Bi12PdTa2WO28 [P1], (001) surface
functional: r²SCAN
γ_surf: 0.59 J/m^2

NaHf2Nb2Ge2O [No. 129], (0 0 1) face
functional: GGA-PBEsol
γ_surf: 0.47 J/m^2

Cs6PtGa4S10 [No. 2], (1 2 -1) face
functional: r²SCAN
γ_surf: 0.23 J/m^2

GdNi4Al [No. 65], (2 2 1) face
functional: r²SCAN
γ_surf: 1.96 J/m^2

Ru2VGe [Fm-3m], (111) surface
functional: r2SCAN+rVV10
γ_surf: 2.62 J/m^2

Pt3Sb [No. 139], (0 0 1) face
functional: r²SCAN
γ_surf: 1.08 J/m^2

Ni2CuZn2Si [No. 123], (1 0 3) face, no spin
functional: GGA-PBEsol
γ_surf: 1.47 J/m^2

Nb3Se2S4 [No. 86], (1 0 0) face
functional: GGA-PBEsol
γ_surf: 0.44 J/m^2